First-principles data

formula, system, functional, remark, result
the aqueous reaction H2O + SiH3(GeH3) → H2 + GeH2(OH)(SiH3), "undissociated molecules at 1 mol/L in pure water, no explicit solvent", ωB97M-V/C-PCM//B3LYP-D4, checked against only a few measurements, Gibbs energy of reaction at 25 °C 3.0 kJ/mol
gas-phase reaction Ru(C2H5)Cp(CO) + Si(CH3)(OSiH3)3 → Ru(Si(OSiH3)3)(C2H5)(CH3)Cp(CO), second reactant: a molecular model of a methyl; surface modeled: a low-k organosilicate, ωB97M-V//ωB97X-D3(BJ), not checked against measurements, reaction enthalpy at 298 K 3.4 kJ/mol; Gibbs energy of reaction at 100 °C and 1 bar 83.6 kJ/mol; Gibbs energy of reaction at 200 °C and 1 bar 105.3 kJ/mol; Gibbs energy of reaction at 300 °C and 1 bar 126.8 kJ/mol; Gibbs energy of reaction at 400 °C and 1 bar 148.2 kJ/mol